Compound & Case & Method & Remark & log10 of the first-order rate constant in s⁻¹ for barrier crossing from the adsorbed state at 300 °C & log10 of the first-order rate constant in s⁻¹ for barrier crossing from the adsorbed state at 400 °C \\
\hline
a-SiO2 surface with an areal OH density of 4.1 × 10¹⁴ cm⁻² & reaction (O)2SiH(NMe2)* + H2O → (O)2SiH(OH)* + HNMe2 (co-reactant's ligand exchange; following O-H* + SiH(NMe2)3 → O-SiH(NMe2)2* + HNMe2 and then O-H* + O-SiH(NMe2)2* → (O)2SiH(NMe2)* + HNMe2; the grafted Si is bonded to two O of the surface), cell area 1.45 nm² & transition-state theory on HSE06-D3(BJ)//r2SCAN+rVV10 with a ωB97M-V cluster correction & r2SCAN+rVV10 missed its lab check on barriers; one patch of a glass that a learned potential made & 5.6 & 6.5 \\